Calculated properties

We ran rev-vdW-DF2//r2SCAN+rVV10 on the reaction Al(iBu)3 → AlC8H18* + C4H8* + H* (in which further bonds part too; Al(iBu)3 = triisobutylaluminium) on bare Cu(111) surface (cell footprint 1.48 nm²) (remark: not checked against measurements; other bonds change too) and found that its E(adsorbed products) − E(separated reactants), with the surface annealed is -1.48 eV.

When the reaction MoCl5 → MoCl4* + Cl* at a full inhibitor layer of (dimethylamino)trimethylsilane (bound by SiMe3(NMe2) + H* → SiC3H9* + C2H7N; 2.8 per nm²) on hydroxylated wurtzite ZnO(0001), with 5.6 bridging OH per nm² (1.44 nm² cell) is calculated with optB88-vdW//r2SCAN+rVV10 (remark: not checked against measurements; in the adsorbed product the ligand only bridges to the surface; the polar slab has an unscreened field), the ΔE, separated reactants → adsorbed products is -0.26 eV.

We ran optB88-vdW//r2SCAN+rVV10 on the reaction [C6H5FN]* + HfCl4 → Cl* + [C6H5FN]HfCl3 at a full inhibitor layer of FC6H4NH2 (bound by FC6H4NH2 + OH* → C6H5NF* + H2O; 3.3 per nm²), less one molecule per cell, on amorphous HfO2 with 6.7 OH per nm² (1.19 nm² cell) (remark: not checked against measurements; in the adsorbed product the ligand only bridges to the surface; one patch of a glass that a learned potential made) and found that its ΔE, separated reactants → adsorbed products is -1.60 eV.

When the reaction RuEt(CO)2* + H2 → RuH(CO)2* + C2H6 on hydroxylated monoclinic ZrO2(-111), with 4.5 bridging OH per nm², carrying the product of O-H* + RuCpEt(CO)2 → O-RuEt(CO)2* + CpH (1.33 nm² cell) is calculated with ωB97M-V//r2SCAN+rVV10 (remark: not checked against measurements; the reference surface relaxed to a lower form), the ΔE, separated reactants → adsorbed products is -0.89 eV, the reaction energy between isolated reactants and isolated products is -0.48 eV, the net reaction energy with reactants and products at infinite separation and the surface annealed is -0.90 eV and the E_des of the gaseous product is 0.40 eV.

We ran r2SCAN+rVV10 on the reaction Hf(NEtMe)4 → C12H31HfN4* + H* (by C-H scission; Hf(NEtMe)4 = tetrakis(ethylmethylamido)hafnium) on disordered RuO2 adlayer on Ru(0001) with surface OH coverage of 3.8 per nm² (model of native RuOx on Ru) (cell footprint 1.57 nm²) (remark: not checked against measurements; one patch of a glass that a learned potential made) and found that its ΔE, separated reactants → adsorbed products is -3.07 eV.

When the reaction O-H* + Ru(EtCp)2 → O-Ru(EtCp)* + EtCpH (Ru(EtCp)2 = bis(ethylcyclopentadienyl)ruthenium) at a full inhibitor layer of bis(dimethylamino)dimethylsilane (bound by SiMe2(NMe2)2 + H* → SiC4H12N* + C2H7N; 2.0 per nm²) on amorphous MoO3 with 4.1 OH per nm² (a model of molybdenum's native oxide) (1.46 nm² cell) is calculated with rev-vdW-DF2//r2SCAN+rVV10 (remark: not checked against measurements; a structure isn't fully relaxed; one patch of a glass that a learned potential made), the reaction energy between isolated reactants and isolated products is 1.01 eV.

When the reaction [C4H9S]* + WF6 → F* + [C4H9S]WF5* at a full inhibitor layer of butanethiol (bound by BuSH → C4H9S* + ½ H2; 6.1 per nm²) on bare W(110) surface (cell footprint 1.48 nm²) is calculated with r2SCAN+rVV10 (remark: not checked against measurements), the ΔE, separated reactants → adsorbed products is -0.14 eV and the reaction energy between isolated reactants and isolated products is 1.98 eV.

When the reaction Hf(MeCp)2Me2 → C14H19Hf* + H* (by C-H scission, with the H going to the surface's N; Hf(MeCp)2Me2 = dimethylbis(methylcyclopentadienyl)hafnium) on bare TiN(100) (1.78 nm² cell) is calculated with optB88-vdW//r2SCAN+rVV10 (remark: not checked against measurements), the ΔE, separated reactants → adsorbed products is -0.15 eV.

When the reaction Ru(dmbd)(CO)3 → RuC9H10O3* (in which the surface's Si-N bond parts; Ru(dmbd)(CO)3 = tricarbonyl(2,3-dimethylbutadiene)ruthenium) on amorphous Si3N4 with F and NH surface densities of 4.3 and 4.3 nm⁻², respectively (cell footprint 1.16 nm²) is calculated with r2SCAN+rVV10 (remark: not checked against measurements; its edge-sharing tetrahedra may be unusually reactive; one patch of a glass that a learned potential made; the slab has a lower form), the ΔE, separated reactants → adsorbed products is -0.46 eV.

When the reaction O-H* + CCTBA → O-Co2(CO)6(C6H10·H)* (CCTBA = dicobalt hexacarbonyl tert-butylacetylene) on methylated amorphous SiO2 with 2.8 Si-CH3/nm² and 1.4 OH/nm² (model of SiOCH) (cell footprint 1.45 nm²) is calculated with rev-vdW-DF2//r2SCAN+rVV10 (remark: not checked against measurements; one patch of a glass that a learned potential made; the slab may have a lower form), the ΔE, separated reactants → adsorbed products is 0.35 eV.

We ran r2SCAN+rVV10 on the reaction Hf(NMe2)4 → Hf(NMe2)3* + NMe2* (Hf(NMe2)4 = tetrakis(dimethylamido)hafnium) at a full inhibitor layer of ethanol (bound by EtOH → C2H5O* + H*; 5.1 per nm²), less one molecule per cell, on bare C54-TiSi2(001) (1.57 nm² cell) (remark: not checked against measurements; the slab has a lower form) and found that its ΔE, separated reactants → adsorbed products is 0.38 eV.

When the reaction Ru(C5H5)Et(CO)* + H2 → RuH(C5H5)(CO)* + C2H6 on AlN(0001), with NH2 on three in four of the top Al atoms and NH3 on the rest, carrying the product of RuCpEt(CO)2 → Ru(C5H5)Et(CO)* + CO (1.00 nm² cell) is calculated with HSE06-D3(BJ)//r2SCAN+rVV10 (remark: not checked against measurements; other bonds change too; the gaseous product is hardly bound there; the polar slab has an unscreened field; the precursor's own reaction is doubtful), the ΔE, separated reactants → adsorbed products is -0.70 eV.

When the reaction MoOF3* + H2 → MoHOF2* + HF on amorphous Ta2O5 at 4.7 OH per nm² with surface O-MoOF3* formed via O-H* + MoOF4 → O-MoOF3* + HF (cell footprint 1.27 nm²) is calculated with optB88-vdW//r2SCAN+rVV10 (remark: not checked against measurements; one patch of a glass that a learned potential made; the precursor's own reaction is doubtful; the slab has a lower form), the ΔE, separated reactants → adsorbed products is 1.15 eV, the reaction energy between isolated reactants and isolated products is 1.53 eV and the E_des of the gaseous product is 0.38 eV.

When the reaction Cu(hfac)2 → Cu(hfac)* + hfac* (Cu(hfac)2 = bis(hexafluoroacetylacetonato)copper) at a full inhibitor layer of aniline (bound by aniline → C6H6N* + ½ H2; 1.9 per nm²), less one molecule per cell, on bare Ru(0001) surface (cell footprint 1.57 nm²) is calculated with optB88-vdW//r2SCAN+rVV10 (remark: not checked against measurements), the ΔE, separated reactants → adsorbed products is -3.98 eV.

When the reaction O-H* + MoO2Br2 → O-MoO2Br* + HBr on native oxide of Co metal (wurtzite CoO(0001) model, 5.7 bridging OH groups per nm²) (cell footprint 1.40 nm²) is calculated with rev-vdW-DF2//r2SCAN+rVV10 (remark: not checked against measurements; other bonds change too; this method nearly closes the oxide's gap), the reaction energy between isolated reactants and isolated products is -1.13 eV.

When the reaction Mo(PhEt)(PhEt·H)* + H2 → Mo(PhEt·H)(H2)* + PhEt (with the co-reactant's H-H bond parted) on O-Mo(PhEt)(PhEt·H)*-modified a-TiO2 (4.1 OH per square nanometre), the chemisorbed product of O-H* + Mo(PhEt)2 → O-Mo(PhEt)(PhEt·H)* (cell footprint 1.46 nm²) is calculated with rev-vdW-DF2//r2SCAN+rVV10 (remark: not checked against measurements; one patch of a glass that a learned potential made; the precursor's own reaction is doubtful), the reaction energy between isolated reactants and isolated products is 0.95 eV.

We ran r2SCAN+rVV10 on the reaction C2H3O2* → C2H3O* + O* at a full inhibitor layer of acetic acid (bound by AcOH → C2H3O2* + ½ H2; 5.2 per nm²) on bare c-TaN(100) (distorted) (cell footprint 1.54 nm²) (remark: this method missed its lab check on layers' densities and losses; the ideal slab's distortion is peculiar to this cell; the products may lie far above their lowest places) and found that its energy of reaction to the adsorbed products is 1.81 eV.

When the reaction MoO2Cl2 → MoOCl2* + O* at a full inhibitor layer of butylphosphonic acid (bound by BuPO3H2 → PC4H10O3* + ½ H2; 5.4 per nm²) on bare Co(0001) (1.47 nm² cell) is calculated with rev-vdW-DF2//r2SCAN+rVV10 (remark: not checked against measurements; the inhibitors move aside, over an unknown barrier), the ΔE, separated reactants → adsorbed products is 1.84 eV.

When the reaction MoOCl4 → MoOCl3* + Cl* on H-terminated Ge(100)-(2×1), one H per surface dimer atom (cell footprint 1.28 nm²) is calculated with r2SCAN+rVV10 (remark: not checked against measurements), the ΔE, separated reactants → adsorbed products is -0.12 eV.

When the reaction MoO2Br2 → MoOBr2* + O* at a full inhibitor layer of butanethiol (bound by BuSH → C4H9S* + ½ H2; 5.9 per nm²) on bare Mo(110) surface (cell footprint 1.54 nm²) is calculated with optB88-vdW//r2SCAN+rVV10 (remark: not checked against measurements; the inhibitors move aside, over an unknown barrier), the ΔE, separated reactants → adsorbed products is -1.68 eV.

We ran optB88-vdW//r2SCAN+rVV10 on the reaction Hf(NMe2)4 → Hf(NMe2)3* + NMe2* (Hf(NMe2)4 = tetrakis(dimethylamido)hafnium) at a full inhibitor layer of butanethiol (bound by BuSH → C4H9S* + ½ H2; 6.5 per nm²), less one molecule per cell, on clean NiAl(110) surface (cell footprint 0.92 nm²) (remark: not checked against measurements; a product has no bond to the surface, and might desorb; a surface atom is drawn up, over an unknown barrier; includes a rearrangement of the surface; the inhibitors move aside, over an unknown barrier; the reference layer relaxed to a lower form) and found that its ΔE, separated reactants → adsorbed products is 0.78 eV.

We ran rev-vdW-DF2//r2SCAN+rVV10 on the reaction MoO2Cl2 → MoO2Cl2* (in which the surface's Ge-Si bond parts) on hydrogen-passivated Si0.5Ge0.5(100)-(2×1) surface with a single H on every dimer atom (cell footprint 1.22 nm²) (remark: not checked against measurements; a structure isn't fully relaxed; one random arrangement of the alloy) and found that its E(adsorbed products) − E(separated reactants), with the surface annealed is -0.94 eV.

We ran rev-vdW-DF2//r2SCAN+rVV10 on the reaction Ru(cymene)(chd) → Ru(chd)* + cymene* (Ru(cymene)(chd) = (1,3-cyclohexadiene)(p-cymene)ruthenium) on bare Pt(111) surface (cell footprint 1.07 nm²) (remark: not checked against measurements; its electronic state is in doubt) and found that its ΔE, separated reactants → adsorbed products is -2.89 eV.

When the reaction C5H13O3Si* + H2O → C5H14O3Si + OH* at a full inhibitor layer of trimethoxy(propyl)silane (bound by Si(nPr)(OMe)3 + H* → SiC5H13O2* + CH4O; 2.0 per nm²) on amorphous WO3 with 4.1 OH per nm² (a model of tungsten's native oxide) (1.46 nm² cell) is calculated with HSE06-D3(BJ)//r2SCAN+rVV10 (remark: r2SCAN+rVV10 missed its lab check on layers' densities and losses; one patch of a glass that a learned potential made), the ΔE, separated reactants → adsorbed products is -0.12 eV, the reaction energy between isolated reactants and isolated products is 0.86 eV and the E_des of the gaseous product is 0.99 eV.

We ran HSE06-D3(BJ)//r2SCAN+rVV10 on the reaction C8H11O2Si* + H2 → C8H12O2Si + H* at a full inhibitor layer of trimethoxy(phenyl)silane (bound by SiPh(OMe)3 + H* → SiC8H11O2* + CH4O; 1.8 per nm²) on OH-terminated amorphous Al2O3 (7.2 OH nm⁻²) (cell footprint 1.11 nm²) (remark: r2SCAN+rVV10 missed its lab check on layers' densities and losses; one patch of a glass that a learned potential made; the slab has a lower form) and found that its reaction energy between isolated reactants and isolated products is 2.41 eV.

We ran r2SCAN+rVV10 on the reaction O-H* + Ru(EtCp)2 → O-Ru(EtCp)* + EtCpH (Ru(EtCp)2 = bis(ethylcyclopentadienyl)ruthenium) on hydroxylated rutile SnO2(110) (4.7 terminal and 4.7 bridging OH per nm²) (cell footprint 1.29 nm²) (remark: not checked against measurements; sensitive to the slab's thickness) and found that its reaction energy between isolated reactants and isolated products is 1.44 eV.

When the reaction [C4H9S]* + HfCl4 → Cl* + [C4H9S]HfCl3 at a full inhibitor layer of butanethiol (bound by BuSH + NH2* → C4H9S* + NH3; 3.4 per nm²), less one molecule per cell, on Si(100)-(2×1) surface with one NH2 and one H per dimer and all NH2 groups aligned on one side of the row (cell footprint 1.18 nm²) is calculated with ωB97M-V//r2SCAN+rVV10 (remark: not checked against measurements), the ΔE, separated reactants → adsorbed products is -0.86 eV.

We ran HSE06-D3(BJ)//r2SCAN+rVV10 with a CCSD(T) cluster correction on the reaction Si-H* + MoCl5 → Si-Cl* + MoHCl4 on H-terminated 4H-SiC(0001) (one H per surface Si atom) (cell footprint 0.98 nm²) (remark: not checked against measurements; on the hexagonally stacked one of this polytype's two terraces) and found that its ΔE, separated reactants → adsorbed products is -1.09 eV, its reaction energy between isolated reactants and isolated products is -0.56 eV and its E_des of the gaseous product is 0.53 eV.

When the reaction [C4H9S]* + Ru(tmm)(CO)3 → [C4H9S]Ru(tmm)(CO)2* + CO (Ru(tmm)(CO)3 = tricarbonyl(trimethylenemethane)ruthenium) at a full inhibitor layer of butanethiol (bound by BuSH + OH* → C4H9S* + H2O; 5.8 per nm²), less one molecule per cell, on hydroxylated hexagonal La2O3(0001) (10.0 OH/nm²) (cell footprint 1.20 nm²) is calculated with r2SCAN+rVV10 (remark: not checked against measurements; other bonds change too; the slab has a lower form; the surface has many forms, and lower ones may exist), the ΔE, separated reactants → adsorbed products is 1.87 eV and the reaction energy between isolated reactants and isolated products is 1.90 eV.